Simulation summary

formula & system & method & remark & result \\
\hline
C(0001) (graphite) & one impact of a neutral 30 eV Ar atom, incident perpendicular to a 0 K slab, targeted 0.1 Å from the middle of the widest opening between the top atoms, undeflected path passing 1.32 Å from one top C atom and 1.36 Å from another, depths positive below and negative above the uppermost host atom & r2SCAN molecular dynamics & one trajectory, not a mean & kinetic energy of the projectile at t = 1.1 fs 30.01 eV; kinetic energy of the projectile at t = 6.5 fs 29.53 eV; kinetic energy of the projectile at t = 12 fs 26.11 eV; kinetic energy of the projectile at t = 18.4 fs 13.62 eV; kinetic energy of the projectile at t = 20 fs 10.02 eV; kinetic energy of the projectile at t = 43.9 fs 1.62 eV \\
F-Si(100)(2×1) with one Si-F bond on each dimer atom & one impact of a neutral 15 eV Ar atom, incident along the normal, aimed at a point 0.1 Å from the highest atom, which is F, on a line that passes 0.11 Å from F 1.5 Å above the top and 0.60 Å from Si at the top, slab at 0 K, at the moment of the greatest force on the projectile & r2SCAN molecular dynamics & the total energy wasn't well conserved; one trajectory, not a mean & projectile's kinetic energy 6.12 eV \\
bare W(100) & one impact of a neutral 15 eV He atom, incident along the normal, on a line that passes 1.86 Å from W at the top and 1.99 Å from W at the top, slab at 0 K, depths below the host's highest atom, negative above it & r2SCAN molecular dynamics & one trajectory, not a mean & kinetic energy of the projectile at t = 58.9 fs 11.30 eV \\
adsorbate-free monoclinic HfO2(-111) & one impact of a neutral 5 eV F atom, normal incidence, impact parameters 0.80 Å to O (1.2 Å deep) and 1.59 Å to Hf (1.2 Å deep), slab at 0 K, depth measured from the topmost host atom, positive inward & r2SCAN molecular dynamics & the total energy wasn't well conserved; one trajectory, not a mean & kinetic energy of the projectile at t = 59.1 fs 0.59 eV; kinetic energy of the projectile at t = 87.6 fs 0.65 eV; kinetic energy of the projectile at t = 114.6 fs 0.21 eV; kinetic energy of the projectile at t = 144.6 fs 0.69 eV; kinetic energy of the projectile at t = 210.6 fs 0.08 eV; kinetic energy of the projectile at t = 252.3 fs 0.13 eV \\
Mo(110), with half a layer of O in threefold hollows (2×1) & one impact of a neutral 25 eV Ar atom, incident along the normal, aimed at a point 0.1 Å from the highest Mo atom, on a line that passes 1.77 Å from O 1.1 Å above the top and 1.78 Å from O 1.1 Å above the top, slab at 0 K, depths below the host's highest atom, negative above it & r2SCAN molecular dynamics & one trajectory, not a mean & kinetic energy of the projectile at t = 1.2 fs 25.03 eV; kinetic energy of the projectile at t = 7.1 fs 24.92 eV; kinetic energy of the projectile at t = 13 fs 24.29 eV; kinetic energy of the projectile at t = 19.1 fs 21.53 eV; kinetic energy of the projectile at t = 27.8 fs 5.10 eV; kinetic energy of the projectile at t = 29.3 fs 2.65 eV \\
rearranged form of amorphous Si3N4 with NH2 and NH & one impact of a neutral 25 eV Ar atom, incident along the normal, on a line that passes 1.12 Å from N 4.2 Å below the top and 0.41 Å from Si 5.2 Å below the top, slab at 0 K, at the moment of the greatest force on the projectile & r2SCAN molecular dynamics & the total energy wasn't well conserved; one trajectory, not a mean; a learned potential made the glass & projectile's kinetic energy 13.27 eV \\
bare Pt(111) & one impact of a neutral 14.3 eV Xe atom, incident at 45° from the normal, on a line that passes 1.17 Å from Pt at the top and 1.94 Å from Pt at the top, slab at 0 K, depths below the host's highest atom, negative above it & r2SCAN molecular dynamics & one trajectory, not a mean & kinetic energy of the projectile at t = 1.3 fs 14.37 eV; kinetic energy of the projectile at t = 16.5 fs 14.40 eV; kinetic energy of the projectile at t = 30.6 fs 14.40 eV; kinetic energy of the projectile at t = 44.8 fs 14.22 eV; kinetic energy of the projectile at t = 59.1 fs 13.65 eV; kinetic energy of the projectile at t = 74 fs 11.13 eV \\
a-SiO2 surface at a free OH coverage of 1.4 per nm² & one impact of a neutral 25 eV Ar atom, incident along the normal, on a line that passes 1.52 Å from O 3.6 Å below the top and 1.12 Å from O 6.3 Å below the top, slab at 0 K, depths below the host's highest atom, negative above it & r2SCAN molecular dynamics & the total energy wasn't well conserved; one trajectory, not a mean; a learned potential made the glass & kinetic energy of the projectile at t = 37.5 fs 19.01 eV; kinetic energy of the projectile at t = 44.3 fs 18.38 eV; kinetic energy of the projectile at t = 67.5 fs 1.88 eV; kinetic energy of the projectile at t = 129 fs 1.20 eV; kinetic energy of the projectile at t = 250.5 fs 1.36 eV; kinetic energy of the projectile at t = 372 fs 1.28 eV \\